{"compound": "Hf3Ni4Bi2Sb2", "space_group": "I-42m", "method": "r2SCAN shifted to the HSE06 gap", "long-wavelength refractive index": 4.28, "optical dielectric constant": 18.3, "index of refraction at 589 nm": 5.09, "long-wavelength Δn": 0.102, "589 nm birefringence": 0.018, "direct absorption edge (α = 1 μm⁻¹) [eV]": 1.23}
{"compound": "monoclinic Tl2HfBr4Cl2", "space_group": "C2/m", "method": "r2SCAN+rVV10", "density of states effective mass for electrons [m_e]": 1.9, "effective density of states for electrons at T = 300 K [per cm³]": 6.3e+19, "CB1–CB2 separation [eV]": 0.21, "hole mass [m_e]": 1.2, "density-of-states mass m_d* for holes [m_e]": 2.1, "effective valence band density of states (300 K) [per cm³]": 7.7e+19}
{"compound": "rhombohedral Mg2Pd4AuBi", "space_group": "R-3m", "method": "DFT-r2SCAN", "formation energy [eV atom⁻¹]": -0.47}
{"compound": "VFeB3", "space_group": "Cmcm", "method": "DFT-r2SCAN", "largest magnetic moment from the spin density integrated over an atomic sphere [μ_B]": 1.55}